DFT results

With r2SCAN+D3(BJ)-ATM, we obtain for Y3ScAg2 (P4/mmm) a density of states within about 0.2 eV of the Fermi level of 0.952 states/eV per atom.
With rev-vdW-DF2, we obtain for the (1 1 0) RuTa5 surface (P4/mmm) (9.1 Å thick film) a density of states within about 0.2 eV of the Fermi level of 1.106 states/eV per atom.
With DFT-r2SCAN, we obtain for Mg6Pd2Cu (P-3m1) a density of states within about 0.2 eV of the Fermi level of 0.344 states/eV per atom.
Calculations on NiFe3Mn (I4mm) with DFT-PBEsol yield a density of states within about 0.2 eV of the Fermi level of 1.574 states/eV per atom, a spin polarisation near the Fermi level of -23.37 % and a largest spin moment on one atom of 2.551 μB.
With DFT-PBEsol, we obtain for Mo3Nb2 (R-3m) a density of states within about 0.2 eV of the Fermi level of 0.578 states/eV per atom, a shear modulus (Hill average) of 95.97 GPa, a Young's modulus (Hill average) of 254.1 GPa, an elastic constant C11 of 365.0 GPa, an elastic constant C12 of 169.4 GPa and an elastic constant C13 of 190.6 GPa.
Calculations on the (11-20) MoNbTi2C4 surface (R-3m) (6.1 Å thick film) with DFT-HSE06 yield a density of states within about 0.2 eV of the Fermi level of 0.444 states/eV per atom.
Calculations on Ga4Nb2Ti (I4/mmm) with mBEEF yield a density of states within about 0.2 eV of the Fermi level of 0.294 states/eV per atom.
Calculations on a (100) slab of Pt5Rh (~10 Å thick) with DFT-HSE06 yield a density of states within about 0.2 eV of the Fermi level of 1.127 states/eV per atom.